Q: What does PBE0-D3(BJ)/SMD//B3LYP-D4 give for the aqueous cleavage of the Sn-O bond of Sn(OH)3-OSn(OH)3 (a cluster model of SnO2) by HF2⁻ (1 further explicit water, etchant at 1 mol/L, a path on which the metal first binds the new group) (remark: this method missed its lab check; the metal has fewer neighbors than in many solids, so may react far more easily than its film; the metal may hold too few waters; with so few waters the separated reactants lie too high, so the etchant seems too reactive; ωB97M-V's barriers on metals are below measured ones; forms with a further bridge, which can be much lower, were left out)?
A: The effective activation Gibbs energy at 25 °C (maximum rise above the lowest preceding minimum, reactants included) is 43.1 kJ/mol and the lg(k/s⁻¹) per bond from Eyring theory at 25 °C and c(etchant) = 1 mol/L is 5.2.

Task: estimate the ωB97M-V/SMD//B3LYP-D4 result for the aqueous cleavage of the Si-O bond of Si(OH)F2-OSiH3 (a cluster model of SiO2) by water (helped by NH3) (3 further explicit waters, etchant at 1 mol/L, associative path) (remark: this method missed its lab check).
Answer: effective activation Gibbs energy at 25 °C (maximum rise above the lowest preceding minimum, reactants included) 63.9 kJ/mol, lg(k/s⁻¹) per bond from Eyring theory at 25 °C and c(etchant) = 1 mol/L 1.6 and common logarithm of the per-bond second-order rate constant k2 in L mol⁻¹ s⁻¹ (Eyring theory, 25 °C, infinite dilution) 5.4

Task: estimate the LC-ωPBE-D3(BJ)/SMD//B3LYP-D4 result for the cleavage of the Mo–O bond by HF in water for the MoO2(OH)-OMoO2OH cluster model of MoO3 (3 further explicit waters, etchant at 1 mol/L, a path on which the metal first binds the new group) (remark: this method missed its lab check; the metal has fewer neighbors than in many solids, so may react far more easily than its film; the metal may hold too few waters; ωB97M-V's barriers on metals are below measured ones; forms with a further bridge, which can be much lower, were left out).
Answer: effective activation Gibbs energy at 25 °C (maximum rise above the lowest preceding minimum, reactants included) 61.6 kJ/mol and lg(k/s⁻¹) per bond from Eyring theory at 25 °C and c(etchant) = 1 mol/L 2.0

Q: What does ωB97M-V/SMD//B3LYP-D4 give for Si–O bond cleavage in Si(OH)2F-OSi(OH)3 (a cluster model of SiO2) by aqueous NH2OH attacking through its O atom (3 further explicit waters, etchant at 1 mol/L, associative path) (remark: this method missed its lab check)?
A: The effective activation Gibbs energy at 25 °C (maximum rise above the lowest preceding minimum, reactants included) is 70.3 kJ/mol, the lg(k/s⁻¹) per bond from Eyring theory at 25 °C and c(etchant) = 1 mol/L is 0.5 and the common logarithm of the per-bond second-order rate constant k2 in L mol⁻¹ s⁻¹ (Eyring theory, 25 °C, infinite dilution) is 0.5.

Task: estimate the ωB97M-V/SMD//B3LYP-D4 result for Si–O bond cleavage in Si(OH)3-OSiH3 (SiO2 cluster model) by HF with HCl in aqueous solution (3 further explicit waters, etchant at 1 mol/L, its parts already together, an alternative to the lowest path found, associative path) (remark: this method missed its lab check).
Answer: effective activation Gibbs energy at 25 °C (maximum rise above the lowest preceding minimum, reactants included) 59.6 kJ/mol

Q: What does PBE0-D3(BJ)/SMD//B3LYP-D4 give for the cleavage of the Sn–O bond by HF in water for the Sn(OH)3-OSn(OH)3 cluster model of SnO2 (3 further explicit waters, etchant at 1 mol/L, a path on which the metal first binds the new group) (remark: this method missed its lab check; the metal has fewer neighbors than in many solids, so may react far more easily than its film; the metal may hold too few waters; ωB97M-V's barriers on metals are below measured ones; forms with a further bridge, which can be much lower, were left out)?
A: The effective activation Gibbs energy at 25 °C (maximum rise above the lowest preceding minimum, reactants included) is 43.9 kJ/mol and the lg(k/s⁻¹) per bond from Eyring theory at 25 °C and c(etchant) = 1 mol/L is 5.1.

Task: estimate the DLPNO-CCSD(T)/CBS//B3LYP-D4 plus ωB97M-V/SMD solvation result for acid hydrolysis of the Si–N bond in the silicon nitride cluster model Si(NH2)2F-NHSiH3 by H3O⁺ in aqueous solution (1 further explicit water, etchant at 1 mol/L, an alternative to the lowest path found, associative path) (remark: this method missed its lab check; with so few waters the separated reactants lie too high, so the etchant seems too reactive; ωB97M-V's Si-N barriers are far below those from measured etch rates).
Answer: effective activation Gibbs energy at 25 °C (maximum rise above the lowest preceding minimum, reactants included) 89.9 kJ/mol

Q: What does ωB97M-V/C-PCM//B3LYP-D4 give for the aqueous cleavage of the Si-As bond of SiH2(OH)-AsH2 (a cluster model of arsenic-doped silicon) by water (3 further explicit waters, in pure water, direct path with no adduct) (remark: this method missed its lab check)?
A: The effective activation Gibbs energy at 25 °C (maximum rise above the lowest preceding minimum, reactants included) is 76.5 kJ/mol and the log10(k_Eyring/s⁻¹) per bond at 25 °C in pure water is -0.6.

Q: What does LC-ωPBE-D3(BJ)/SMD//B3LYP-D4 give for the cleavage of the Ge–O bond by HF in water for the Ge(OH)2F-OGe(OH)3 cluster model of GeO2 (3 further explicit waters, etchant at 1 mol/L, an alternative to the lowest path found, associative path) (remark: this method missed its lab check)?
A: The effective activation Gibbs energy at 25 °C (maximum rise above the lowest preceding minimum, reactants included) is 32.9 kJ/mol.

Task: estimate the ωB97M-V/C-PCM//B3LYP-D4 result for the aqueous cleavage of the Si-N bond of Si(NH2)2F-NHSiH3 (a cluster model of silicon nitride) by OH⁻ (4 further explicit waters, etchant at 1 mol/L, an alternative to the lowest path found, associative path) (remark: this method missed its lab check; ωB97M-V's Si-N barriers are far below those from measured etch rates).
Answer: effective activation Gibbs energy at 25 °C (maximum rise above the lowest preceding minimum, reactants included) 58.7 kJ/mol

Task: estimate the DLPNO-CCSD(T)/CBS//B3LYP-D4 plus ωB97M-V/SMD solvation result for the aqueous cleavage of the Si-O bond of Si(OH)2F-OSiH3 (a cluster model of SiO2) by HCl (3 further explicit waters, etchant at 1 mol/L, its parts already together, an alternative to the lowest path found, associative path) (remark: this method missed its lab check).
Answer: effective activation Gibbs energy at 25 °C (maximum rise above the lowest preceding minimum, reactants included) 89.7 kJ/mol

Q: What does DLPNO-CCSD(T)/CBS//B3LYP-D4 plus ωB97M-V/SMD solvation give for aqueous-phase scission of the silicon–germanium bond in SiH3-GeH3 (a molecular model for SiGe) by the F⁻ ion (3 further explicit waters, etchant at 1 mol/L, associative path) (remark: this method missed its lab check; ωB97M-V's barriers for Ge and SiGe are far above those from measured etch rates)?
A: The effective activation Gibbs energy at 25 °C (maximum rise above the lowest preceding minimum, reactants included) is 78.6 kJ/mol and the lg(k/s⁻¹) per bond from Eyring theory at 25 °C and c(etchant) = 1 mol/L is -1.0.

Q: What does PBE0-D3(BJ)/SMD//B3LYP-D4 give for the cleavage of the Ge–O bond by H2SO4 in water for the Ge(OH)3-OGe(OH)3 cluster model of GeO2 (3 further explicit waters, etchant at 1 mol/L, its parts already together, an alternative to the lowest path found, associative path) (remark: this method missed its lab check)?
A: The effective activation Gibbs energy at 25 °C (maximum rise above the lowest preceding minimum, reactants included) is 36.3 kJ/mol.

Task: estimate the ωB97M-V/C-PCM//B3LYP-D4 result for HF2⁻-mediated Ta–O bond scission in the Ta2O5 model cluster TaO(OH)2-OTaO(OH)2 in water (3 further explicit waters, etchant at 1 mol/L, a path on which the metal first binds the new group) (remark: this method missed its lab check; rough, as its top isn't a saddle; the metal has fewer neighbors than in many solids, so may react far more easily than its film; the metal may hold too few waters; ωB97M-V's barriers on metals are below measured ones; forms with a further bridge, which can be much lower, were left out).
Answer: effective activation Gibbs energy at 25 °C (maximum rise above the lowest preceding minimum, reactants included) 111.9 kJ/mol and lg(k/s⁻¹) per bond from Eyring theory at 25 °C and c(etchant) = 1 mol/L -6.8

Q: What does LC-ωPBE-D3(BJ)/SMD//B3LYP-D4 give for HF2⁻-mediated Ge–Si bond scission in the SiGe model cluster GeH(SiH3)(OH)-SiH3 in water (3 further explicit waters, etchant at 1 mol/L, direct path with no adduct) (remark: this method missed its lab check; ωB97M-V's barriers for Ge and SiGe are far above those from measured etch rates)?
A: The effective activation Gibbs energy at 25 °C (maximum rise above the lowest preceding minimum, reactants included) is 156.0 kJ/mol and the lg(k/s⁻¹) per bond from Eyring theory at 25 °C and c(etchant) = 1 mol/L is -14.5.

Task: estimate the ωB97M-V/SMD//B3LYP-D4 result for the cleavage of the Si–O bond by H2SO4 in water for the Si(OSiH3)(OH)2-OSiH3 cluster model of SiO2 (3 further explicit waters, etchant at 1 mol/L, its parts already together, an alternative to the lowest path found, associative path) (remark: this method missed its lab check).
Answer: effective activation Gibbs energy at 25 °C (maximum rise above the lowest preceding minimum, reactants included) 88.5 kJ/mol

Q: What does r2SCAN-D4/SMD//B3LYP-D4 give for H2SO4-promoted Si–N hydrolysis of the silicon nitride model cluster Si(NHSiH3)3-NH2 in water (3 further explicit waters, etchant at 1 mol/L, its parts already together, an alternative to the lowest path found, associative path) (remark: this method missed its lab check; ωB97M-V's Si-N barriers are far below those from measured etch rates)?
A: The effective activation Gibbs energy at 25 °C (maximum rise above the lowest preceding minimum, reactants included) is 48.0 kJ/mol.

Task: estimate the LC-ωPBE-D3(BJ)/SMD//B3LYP-D4 result for hydrolytic scission of the Si–C bond of Si(OSiH3)3–CH3, a molecular model of low-k organosilicate glass, promoted by ethylenediamine (EDA) in water (3 further explicit waters, etchant at 1 mol/L, associative path) (remark: this method missed its lab check).
Answer: effective activation Gibbs energy at 25 °C (maximum rise above the lowest preceding minimum, reactants included) 160.5 kJ/mol and lg(k/s⁻¹) per bond from Eyring theory at 25 °C and c(etchant) = 1 mol/L -15.3

Task: estimate the ωB97M-V/C-PCM//B3LYP-D4 result for the rupture of the Ge–H bond in GeH(GeH3)2-H (a cluster representing germanium) on reaction with OH⁻ in aqueous medium (2 further explicit waters, etchant at 1 mol/L, an alternative to the lowest path found, direct path with no adduct) (remark: this method missed its lab check; ωB97M-V's barriers for Ge and SiGe are far above those from measured etch rates).
Answer: effective activation Gibbs energy at 25 °C (maximum rise above the lowest preceding minimum, reactants included) 114.8 kJ/mol

Task: estimate the PBE0-D3(BJ)/SMD//B3LYP-D4 result for the oxidation of SiH2(GeH3)–GeH3 (SiGe model cluster) at the Si–Ge bond by CH3COOOH(aq) (3 further explicit waters, etchant at 1 mol/L, an alternative to the lowest path found, multistep oxidation) (remark: this method missed its lab check; ωB97M-V's barriers for Ge and SiGe are far above those from measured etch rates).
Answer: effective activation Gibbs energy at 25 °C (maximum rise above the lowest preceding minimum, reactants included) 104.8 kJ/mol

Q: What does r2SCAN-D4/SMD//B3LYP-D4 give for the cleavage of the Si–O bond by HF in water for the Si(OSiH3)F2-OSiH3 cluster model of SiO2 (no further explicit waters, etchant at 1 mol/L, an alternative to the lowest path found, associative path) (remark: this method missed its lab check)?
A: The effective activation Gibbs energy at 25 °C (maximum rise above the lowest preceding minimum, reactants included) is 99.7 kJ/mol.

Q: What does LC-ωPBE-D3(BJ)/SMD//B3LYP-D4 give for the aqueous cleavage of the Zn-O bond of Zn(OH)(H2O)2-OZn(OH)(H2O)2 (a cluster model of an oxide of In, Ga, Zn or Sn, such as IGZO or ITO) by H2O2 (keeping its O-O bond) (3 further explicit waters, etchant at 1 mol/L, a path on which the metal first binds the new group) (remark: this method missed its lab check; the metal has fewer neighbors than in many solids, so may react far more easily than its film; the metal may hold too few waters; ωB97M-V's barriers on metals are below measured ones; forms with a further bridge, which can be much lower, were left out)?
A: The effective activation Gibbs energy at 25 °C (maximum rise above the lowest preceding minimum, reactants included) is 32.8 kJ/mol and the lg(k/s⁻¹) per bond from Eyring theory at 25 °C and c(etchant) = 1 mol/L is 7.1.

Task: estimate the DLPNO-CCSD(T)/CBS//B3LYP-D4 plus ωB97M-V/SMD solvation result for the aqueous cleavage of the Si-C bond of Si(OH)3-CH3 (a cluster model of a low-k organosilicate) by water (3 further explicit waters, in pure water, an alternative to the lowest path found, direct path with no adduct) (remark: this method missed its lab check).
Answer: effective activation Gibbs energy at 25 °C (maximum rise above the lowest preceding minimum, reactants included) 221.3 kJ/mol

Task: estimate the ωB97M-V/C-PCM//B3LYP-D4 result for the aqueous-phase breaking of the Ge-Cl bond of Ge(OH)3-Cl by the F⁻ ion (3 further explicit waters, etchant at 1 mol/L, associative path) (remark: this method missed its lab check).
Answer: effective activation Gibbs energy at 25 °C (maximum rise above the lowest preceding minimum, reactants included) 9.3 kJ/mol and lg(k/s⁻¹) per bond from Eyring theory at 25 °C and c(etchant) = 1 mol/L 11.2